Computed values

compound  symmetry  case  theory  remark  result  lab value
Cr16Ti5V3  #215  -  DFT (r2SCAN)  -  volume per atom 12.8 A^3/atom  -
open-framework Si (Si24)  #63  substitutional Zn impurity (Zn(Si)) (site 1 of 3), 1 of 60 replaced  HSEsol  doubtful: the cell isn't fully relaxed  calculated maximum gap around the Fermi energy 0.415 eV; calculated HOMO-LUMO energy gap ΔE_HL 0.000 eV; total magnetic moment per cell 1.5 μB; maximum local spin moment 0.224 μB  undoped Si (Si24, orthorhombic, Cmcm): band gap = 1.3 eV (direct, approximate value)
In3O8Sc4Tl  #6  -  DFT-PBEsol  -  average electron effective mass 0.48 m_0  -
AlCu2NbRh2Ti2  #25  -  DFT-PBEsol  -  mean density of states in a window of roughly ±0.4 eV centred on E_F 0.793 states/eV per atom; enthalpy of mixing ΔH_mix from the Pmm2 end members Ti3Rh2Cu2Al and Nb3Rh2Cu2Al 2.244 meV atom⁻¹  -
HfLi2Na2O4  #2  -  hybrid DFT (HSE06)  -  calculated bandgap 4.92 eV  -
Au3O6Tl  #12  neutral Tl self-interstitial (Tl(i)), 30-atom simulation cell  HSE06+D3(BJ)  -  calculated maximum gap around the Fermi energy 1.835 eV; calculated HOMO-LUMO energy gap ΔE_HL 0.000 eV  -
Nb2SSe3  #187  neutral antisite S on the Se sublattice (S(Se)) (site 3 of 3), 36-site supercell, all Δμ = 0 relative to the elemental phases  rVV10  -  defect formation enthalpy ΔH_f -0.57 eV  -
SrV2O6  C2/m  (110) surface, 6.7 Å film  DFT-PBEsol  -  ionization energy 6.77 eV  -
NTi3 (10-10)  #167  4.4 Å thick film  hybrid DFT (HSE06)  doubtful: it includes the strain energy of another functional's geometry  surface energy per unit area 2.45 J m-2  -
Cu2GeS3  #44  -  HSE12s  doubtful: the average over energy may be far from the value at the Fermi level itself, and can even change the other way  mean density of states in a window of roughly ±0.4 eV centred on E_F 0.006 states/eV per atom  -
Sn2PtSe6  P-31m  -  vdW-DF2  -  calculated bandgap 0.86 eV  -
H-phase AlNTi2  -  Al-site Pt (Pt(Al)), 5.56% Pt substitution  hybrid DFT (HSE06)  -  mean density of states in a window of roughly ±0.4 eV centred on E_F 0.336 states/eV per atom  -
Ge2HfO8Ti  #44  neutral Ge monovacancy (V(Ge)) (site 1 of 2), 24-site supercell, all Δμ = 0 relative to the elemental phases  DFT (r2SCAN)  -  defect formation enthalpy ΔH_f 11.24 eV  -
Al3RuTi2 (10-10)  #194  13.2 Å thick film  HISS+SOC  doubtful: it includes the strain energy of another functional's geometry  surface energy per unit area 1.83 J m-2  -
Co3Ni7  #12  neutral Co monovacancy (V(Co)) (next to 12 Ni), 30-atom simulation cell  DFT-PBEsol  -  mean outward relaxation of the nearest neighbours around the defect -0.014 Å; max. displacement of host atoms 0.033 Å  -
β-Al2TiO5  Cmcm  Ru substituting for Ti, 1 in 6  hybrid DFT (HSE06)  -  substitution energy 7.44 eV  -